Simulation summary

Crystal, Space group, Functional, Remark, Resistivity at 300 K [μΩ cm]
Ag3In2La, Cmmm, DFT-PBEsol, -, 21.1
C3Mo4TaV, P3m1, DFT-PBEsol, -, 15.1
GaOSc3, Pmmm, DFT-r2SCAN, doubtful, 31.7
MoPtZn, P4mm, DFT-PBEsol, -, 25.4
GaRu3Sc2, Cmmm, DFT-r2SCAN, -, 18.0
MoNb2P4Ta, Pmm2, DFT-PBEsol, -, 37.2
TaV4Mo3, P4/mmm, DFT-PBEsol, -, 11.2
HfMgNi4, F-43m, DFT-r2SCAN, -, 23.5